| Compound | Case | Method | Remark | ¹⁷O NMR quadrupolar coupling parameter C_Q [MHz] |
|---|---|---|---|---|
| low-density a-InGaZnO4 (ρ = 4.75 g/cm³) | O atom (bonded to 3 In and 1 Zn; 3.35 Å from the defect) at an O vacancy (charge +2; the missing O was bonded to 3 In; nearest metals In at 2.2 Å, In at 2.3 Å, In at 2.6 Å, Ga at 3.3 Å and Zn at 3.7 Å) | HSE06 on r²SCAN geometries | such values missed their lab check; a learned potential made the glass; includes a lasting rearrangement of the glass | 2.24 |